α-cristobalite SiO2(101) slab bearing 4.9 single silanols (≡Si-OH) per square nanometer of surface, band of the antisymmetric deformation of CH3 bonded to Si (6 modes per cell) at the reacting site before the step O-SiMe3* + MoO2Cl2 → O-MoO2Cl* + SiMe3Cl (earlier: SiMe3(NMe2) binds at O-H and loses NMe2 as HNMe2), 1.6 nm² surface cell by DFT-PBEsol (remark: not checked against measurements) -> absolute IR intensity A per cell (E-field perpendicular to the surface) 11 km/mol
P outdiffusion at Ru(10-15) (stepped surface), 1.0 phosphorus atoms per square nanometre, from its most stable site 2.15 to 4.3 Å down to its most stable site on the surface by RPBE on rescaled rev-vdW-DF2 geometries (remark: not checked against measurements; metastable, as a structure with a displaced host atom lies over 1 eV lower; a lower route may have been missed; not the effective barrier, as the route passes a lower minimum that would trap the atom) -> transition-state energy relative to the initial state, excluding zero-point energy 0.02 eV
alpha-Al2O3, germanium on the aluminum site next to chlorine on the oxygen site, charge +1, spin 1/2, about C1 symmetry, nucleus: O with 1 Ge at 1.83 Å and 3 Al at 1.85 to 2.02 Å, 1.83 Å from the atom with the most spin by DFT-HSE06 (remark: this charge is never the stable one) -> ¹⁷O isotropic hyperfine coupling constant -110 MHz, ¹⁷O anisotropic hfi parameter (A∥ − a)/2 -19.3 MHz, site spin magnetisation (Voronoi-cell integration) 0.108 electrons, N_s↑ − N_s↓ in the atom's PAW sphere 0.012 electrons, spin-up minus spin-down p occupation in the atom's PAW sphere 0.088 electrons
O vacancy close to the o-HfO2(100)/a-SiO2 heterointerface, distance into orthorhombic HfO2 from interface 1: 1.8 Å, site with 3 Hf bonds by TASK (remark: one site in one model; the same calculation in HSE06 missed its lab check) -> ε(0/-2) − E_VBM (orthorhombic HfO2) 4.51 eV
Si substituting for Ni in amorphous Ni60Nb40, mean of the per-site values by PBEsol on r2SCAN geometries (remark: not checked against measurements; a learned potential made the glass; only 2 sites gave a value; sites were chosen for an easy hop of the host's atom) -> attractive interaction energy with a neighbouring Ni vacancy (negative if repulsive) 0.04 eV, hopping barrier to a neighbouring vacant Ni site 0.20 eV
Zn substituting for Ni at the Σ9 (221)[1-10] symmetric tilt grain boundary in CsCl-type NiAl, one solute atom per 0.74 nm² by DFT-PBEsol (remark: not checked against measurements; the cut leaves faces that lie above the crystal's plain ones) -> Rice-Wang change in work of separation per solute atom, solute left in its as-cleaved position (negative if embrittling) -0.88 eV
HfO2 (Pca21), carbon on the oxygen site, C1-symmetric defect at the 4-fold O site, q = +1 by RPBE at r2SCAN's lattice -> carbon–oxygen bond distance in the defect center 1.463 Å
a-In–Ga–Zn–O with cation ratio In:Ga:Zn = 1:1:4, Zn atom (with a share of the trapped electrons; neighbours O at 1.99, 1.99 and 2.10 Å; nearest metal In at 2.63 Å; 2.35 Å from the defect) at interstitial H (charge -1; as a hydroxyl; nearest metals Zn at 2.3 Å, Zn at 2.7 Å, Zn at 2.7 Å, Ga at 2.8 Å and In at 2.8 Å) by DFT-r2SCAN (remark: a learned potential made the glass; metals trap two of the electrons, and in HSE06 such forms are almost never as stable as charge +1; includes a lasting rearrangement of the glass) -> number of s electrons gained within the atom's sphere on introducing the defect 0.09